Simulation summary

According to LAK ΔSCF on r2SCAN geometries, an O atom (of a hydroxyl; neighbours Ga at 1.89 Å (which has 4 O), In at 2.16 Å (6 O); H at 1.010 Å; 1.01 Å from the defect) at interstitial H (charge -1; as a hydroxyl; nearest metals Ga at 2.3 Å, Zn at 2.6 Å, In at 2.8 Å, In at 2.8 Å and Zn at 2.9 Å) in a-InGaZnO₄ (low density, 5.53 g/cc) (remark: a learned potential made the glass; it may ionize in a larger cell; metals trap two of the electrons, and in HSE06 such forms are almost never as stable as charge +1; includes a lasting rearrangement of the glass; without the cell's charged background, about 0.2 eV higher per unit of positive charge) has an O 1s core-level shift (CLS) from the mean O binding energy in the pristine film of 1.38 eV.